Computed values

We ran DFT (r2SCAN) on monoclinic Sm5Ru2 (C2/c, no. 15) and found that its volume is 27.2 Å³ per atom.